Calculated properties

compound	theory	remark	thermochemical threshold Eth(0 K) [eV]
MnF2 + F⁻ channel of DEA to gaseous MnF3	CCSD(T)//ωB97X-D3(BJ)	not checked against measurements	-0.29